Calculated properties

rev-vdW-DF2 predicts that one Ti atom filling a single Ni vacancy 1.4 Å beneath the Al-terminated (100) facet of NiAl (remark: metastable, as a structure with a displaced host atom lies lower) has a perpendicular height of titanium measured from the outermost atoms of the clean surface of -1.06 angstrom, a Ti offset from the lattice site of 0.30 angstrom, a shortest Ti–Al distance of 2.59 angstrom, a shortest Ti–Ni distance of 2.66 angstrom, a net Bader charge of Ti of 0.79 e and a maximal displacement magnitude among host atoms of 0.37 angstrom.